With DFT-HSE06, we obtain for a molybdenum-on-hafnium substitution (MoHf) in monoclinic HfO2 (M_tot = 2 μ_B at q = 0, M_tot = 3 μ_B at q = -1) (remark: the host also self-traps holes; such values missed their lab check) an emission FWHM at 0 K for hole capture in charge state -1 of 0.51 eV.